Computed values

Task: estimate the r²SCAN+rVV10 on rescaled PBEsol geometries result for a surface step running in the [011] direction on the (100) facet with aluminum termination of NiAl (Pm-3m, No. 221) (unreconstructed, one layer high, from the vicinal (6 -1 1) surface with terraces 12.2 Å wide, second lowest-energy edge termination in PBEsol at midway chemical potentials, whose least coordinated atom is Al with 6 neighbours, stoichiometric) (remark: this method missed its lab check).
Answer: step energy per repeat unit along the edge 450 meV and step energy per unit length 111.4 meV/Å

Task: estimate the RPBE on rescaled PBEsol geometries result for the step running along the [0001] direction on the (10-10) facet of Ru (P63/mmc, No. 194) (monolayer-high step on the unreconstructed (2-1-10) vicinal surface, 4.0 Å wide terraces with closely spaced top two planes, PBEsol minimum-energy edge termination with 7-fold coordinated Ru as its least coordinated atom) (remark: the same calculation in r2SCAN+rVV10 missed its lab check).
Answer: step energy per repeat unit along the edge 968 meV and step energy per unit length 225.2 meV/Å

Q: What does r²SCAN+rVV10 on rescaled PBEsol geometries give for the step running along the [011] direction on the (100) facet of Cu (Fm-3m, No. 225) (obtained from the unreconstructed stepped (11 -1 1) surface with single-layer steps and 13.9 Å terraces) (remark: this method missed its lab check)?
A: The step energy per repeat unit along the edge is 177 meV and the step energy per unit length is 69.9 meV/Å.

Q: What does DFT-PBEsol give for B-steps, running along a close-packed direction with triangular microfacets, on the (111) surface of CoSi2 (cubic fluorite, unreconstructed, terrace termination: full Si-Co-Si layer, step height: one layer, vicinal plane: (221), terrace width: 10.8 Å, edge: second lowest in PBEsol energy at midpoint μ, least coordinated edge atom: Si (CN 4), Si excess over bulk and terraces: 1 per period) (remark: the same calculation in r2SCAN+rVV10 missed its lab check)?
A: The step energy per repeat unit at the midpoint of the pure-element chemical potential limits is 1179 meV, the step energy per unit length at chemical potentials midway between the pure-element limits is 313.7 meV/Å, the ledge energy per edge period in equilibrium with a pure cobalt reservoir is 1616 meV and the ledge energy per edge period in equilibrium with a pure silicon reservoir is 741 meV.

Q: What does DFT-PBEsol give for the step running along the [010] direction on the (100) facet of TiN (Fm-3m, No. 225) (obtained from the unreconstructed stepped (201) surface with single-layer steps and 4.2 Å terraces) (remark: the same calculation in r2SCAN+rVV10 missed its lab check)?
A: The step energy per repeat unit along the edge is 1183 meV and the step energy per unit length is 280.9 meV/Å.